DFT results

Mg4La2AuAg (space group Amm2), Al substituting for Mg (next to 2 Ag, 1 Au, 5 La and 4 Mg), 1 in 16 | r2SCAN meta-GGA | DOS within ~0.4 eV of E_F 0.590 states/eV per atom
orthorhombic ScTeSe (space group #63), P dopant on a Te site, with 8.33% phosphorus | DFT (PBEsol) | DOS within ~0.4 eV of E_F 0.282 states/eV per atom
orthorhombic Ni3Cr3Ca2SrP6 (space group #22) | r2SCAN meta-GGA | DOS within ~0.4 eV of E_F 0.599 states/eV per atom | energy of mixing ΔE_mix (reference states: SrCrNiP2 and CaCrNiP2, both in space group I-4m2) 7.404 meV atom⁻¹
SrCuMnSe3 (space group Cmcm) | r2SCAN+rVV10 | DOS within ~0.4 eV of E_F 0.433 states/eV per atom | spin polarisation of the electronic states near the Fermi level 72.74 % | maximum atom-resolved spin moment 4.241 μ_B
1T'-MoTe2 | rVV10 | DOS within ~0.4 eV of E_F 0.384 states/eV per atom
O3-TiLiS2, Br dopant on a S site, with 12.5% bromine | r2SCAN meta-GGA | DOS within ~0.4 eV of E_F 0.547 states/eV per atom
trigonal Al3CuMg3Ge2 (space group #157), neutral Ge on the Mg site, 27 atoms/cell | DFT (PBEsol) | DOS within ~0.4 eV of E_F 0.275 states/eV per atom
tetragonal AuIr2Ta2 (space group #127), Ti dopant on a Ta site, with 25% titanium | HSE12s+SOC | DOS within ~0.4 eV of E_F 0.422 states/eV per atom
Ti2NbN3 (space group Immm), under -2% of biaxial strain in the (010) plane | DFT-LDA | DOS within ~0.4 eV of E_F 0.409 states/eV per atom
RuIr7 (space group Fm-3m) | DFT (PBEsol) | DOS within ~0.4 eV of E_F 0.934 states/eV per atom
Bi2Te3-type In2Te3 (space group R-3m), Ta substituting for In, 25% Ta | rVV10 | DOS within ~0.4 eV of E_F 0.596 states/eV per atom
Ca2Zn3GaGe4 (space group P-4m2) | HSE06 hybrid DFT | DOS within ~0.4 eV of E_F 0.174 states/eV per atom
trigonal Zn6IrBa2 (space group #164) | HSE06 hybrid DFT | DOS within ~0.4 eV of E_F 0.468 states/eV per atom
orthorhombic CoZrSi (space group #62), Ta dopant on a Zr site, 1/8 substitution | rev-vdW-DF2 | DOS within ~0.4 eV of E_F 0.697 states/eV per atom
tetragonal SnGaMg6 (space group #123), neutral C interstitial, 32 atoms/cell | DFT (PBEsol) | DOS within ~0.4 eV of E_F 0.375 states/eV per atom
orthorhombic AlZnFeMn (space group #47) | HSE06 hybrid DFT | DOS within ~0.4 eV of E_F 0.283 states/eV per atom | spin polarisation of the electronic states near the Fermi level -22.39 % | G_VRH 60.06 GPa | Hill Young's modulus E_H 149.3 GPa | maximum atom-resolved spin moment 4.041 μ_B | Poisson's ratio (Hill) 0.243
rhombohedral ordered AlAs0.5Sb0.5 (space group #166), neutral vacant Al site, 28 atoms/cell | DFT-LDA | DOS within ~0.4 eV of E_F 0.357 states/eV per atom
tetragonal Bi2PrO4I (space group #123), neutral vacant I site, 32 atoms/cell | MS0 | DOS within ~0.4 eV of E_F 0.268 states/eV per atom | spin polarisation of the electronic states near the Fermi level 77.86 % | total spin magnetic moment of the cell 8.066 μ_B | maximum atom-resolved spin moment 1.900 μ_B
Bi2O2Te (space group I4/mmm), Ru substituting for Bi, 1 in 10 | DFT-LDA | DOS within ~0.4 eV of E_F 0.220 states/eV per atom | spin polarisation of the electronic states near the Fermi level 4.68 % | total spin magnetic moment of the cell 0.853 μ_B | maximum atom-resolved spin moment 0.573 μ_B
orthorhombic Sn3Pd4LaBa2 (space group #21) | HSE06 hybrid DFT | DOS within ~0.4 eV of E_F 0.479 states/eV per atom
hexagonal In2RhY6 (space group #189) | HSE12s | DOS within ~0.4 eV of E_F 1.091 states/eV per atom
rhombohedral ordered ScTe0.5Se0.5 (space group #166) | r2SCAN meta-GGA | DOS within ~0.4 eV of E_F 0.566 states/eV per atom
monoclinic PtSSe (space group #6) | rVV10 | DOS within ~0.4 eV of E_F 0.203 states/eV per atom
trigonal PtZrHfTe6 (space group #156), neutral vacant Te site (site 5 of 6), 36 atoms/cell | rVV10 | DOS within ~0.4 eV of E_F 0.364 states/eV per atom